First-principles data

crystal	symmetry	case	method	remark	result
NbTa₅C₃	P1, No. 1	neutral Ta vacancy (V_Ta) (site 2 of 5), 36-site supercell, all Δμ = 0 relative to the elemental phases	rev-vdW-DF2	doubtful: it includes the strain energy of another functional's geometry	formation energy E_f 5.6 eV
GaIn₃As₂N₂	Pm, No. 6	-	PET-MAD-S 1.6 (machine-learned potential)	-	K0 88 GPa
TiHfGe₂	Pmma, No. 51	-	DFT (PBE)	-	formation energy from the elements -0.5 eV per atom
SbTe	P3̄m1, No. 164	substitutional I on the Te site (I_Te) (site 3 of 3), on 1 of 18 sublattice sites	DFT-LDA	-	calculated HOMO-LUMO gap 0.000 eV
NbTiO₄	Pnc2, No. 30	-	r2SCAN meta-GGA	-	density of states N(E) averaged over approximately EF ± 0.4 eV 0.440 states/eV per atom; spin polarization ratio near the Fermi energy 77.15 %; largest on-site spin moment 0.510 μ_B
AlGa₄PAs₄	P1, No. 1	neutral As vacancy (V_As) (site 3 of 4), 30-site supercell, all Δμ = 0 relative to the elemental phases	MACE-MPA-0 (machine-learned potential)	doubtful	formation energy E_f 2.7 eV
orthorhombic CaBr₂(001) surface	-	6.5 Å slab	HSE06 hybrid DFT	-	ionization potential 7.0 eV
Cd3Se2Te	P3m1	(11-20) surface, 4.5 Å film	HSE06@PBE	-	calculated minimum vertical band gap 2.608 eV